Simulation summary

compound  case  method  remark  result
an adlayer of CH3 on Al-terminated Ni2Al3(10-11)  1.21 nm² cell  rev-vdW-DF2  not checked against measurements  average E_ads at 10.8 adsorbates/nm², negative for exothermic adsorption -1.93 eV
molecularly adsorbed 1,3-cyclohexadiene on Rh (100)  1.16 nm² cell, chd: 1,3-cyclohexadiene  RPBE//rev-vdW-DF2  not checked against measurements; at best metastable in rev-vdW-DF2; a forced packing, past saturation  average E_ads at 5.2 adsorbates/nm², negative for exothermic adsorption 1.63 eV
cycloocta-1,5-diene adlayer on Ir(100)  1.86 nm² cell, cod: 1,5-cyclooctadiene  optB88-vdW//rev-vdW-DF2  not checked against measurements  average E_ads at 0.5 adsorbates/nm², negative for exothermic adsorption -2.76 eV; average E_ads at 1.1 adsorbates/nm², negative for exothermic adsorption -2.72 eV; average E_ads at 1.6 adsorbates/nm², negative for exothermic adsorption -2.56 eV; average E_ads at 2.7 adsorbates/nm², negative for exothermic adsorption -2.23 eV; average E_ads at 3.2 adsorbates/nm², negative for exothermic adsorption -2.02 eV
adsorbed layer of AlF on Al-terminated NiAl(100)  slab cell with a surface area of 1.0 nm²  r2SCAN+rVV10//rev-vdW-DF2  not checked against measurements; lies above a mixture of thinner and denser layers in rev-vdW-DF2  average E_ads at 6.0 adsorbates/nm², negative for exothermic adsorption -2.75 eV
adsorbed CO layer on ZrAl₃(110) (D0₂₃ structure, Al-terminated)  slab cell with a surface area of 1.47 nm²  rev-vdW-DF2  not checked against measurements; at best metastable in rev-vdW-DF2; a forced packing, past saturation  average E_ads at 14.3 adsorbates/nm², negative for exothermic adsorption -0.55 eV; average E_ads at 16.3 adsorbates/nm², negative for exothermic adsorption -0.40 eV
NH₃ adsorbed on the θ-phase CuAl₂ (101) surface, Al/Cu-terminated  slab cell with a surface area of 1.41 nm²  optB88-vdW//rev-vdW-DF2  not checked against measurements  average E_ads at 0.7 adsorbates/nm², negative for exothermic adsorption -0.84 eV; average E_ads at 2.8 adsorbates/nm², negative for exothermic adsorption -0.72 eV; average E_ads at 4.3 adsorbates/nm², negative for exothermic adsorption -0.67 eV; average E_ads at 5.7 adsorbates/nm², negative for exothermic adsorption -0.53 eV; average E_ads at 6.4 adsorbates/nm², negative for exothermic adsorption -0.46 eV
NH₃ overlayer on the Al/Cu-terminated η2-CuAl(001) surface, indexed with b < c < a  slab cell with a surface area of 1.23 nm²  optB88-vdW//rev-vdW-DF2  not checked against measurements  average E_ads at 0.8 adsorbates/nm², negative for exothermic adsorption -1.16 eV; average E_ads at 4.1 adsorbates/nm², negative for exothermic adsorption -0.95 eV; average E_ads at 5.7 adsorbates/nm², negative for exothermic adsorption -0.78 eV; average E_ads at 6.5 adsorbates/nm², negative for exothermic adsorption -0.69 eV